orthorhombic Ca2CsH8Rb3 [No. 38] by WC (remark: doubtful: it includes the strain energy of another functional's geometry) => energy of mixing from Cs2CaH4 and Rb2CaH4 in the I4/mmm structure 2.213 meV/atom